DFT results

MgHgSiGeAs4 (I-4); DFT (PBEsol); Debye temperature from elastic constants: 261.7 K